First-principles data

r²SCAN+rVV10 predicts that the reaction B-O + HBr → B-Br + H-O of one molecule with one B-O bond in borophosphosilicate glass with three B and two P to 14 Si (modelled as Si28B6P4O75) (at one 1.35 Å bond picked as typical, with the attacked B bonded to 3 O, and the leaving O to 1 B and 1 Si at an angle of 142° to the bond, in the product) (remark: the glass is a bond-switching model) has a net charge on the attacked B by Bader partitioning of 2.23 e, a Bader charge q(O) of the leaving atom of -1.48 e, a Bader charge on the Br atom of the molecule of -0.58 e and a transferred-H Bader charge of 0.67 e.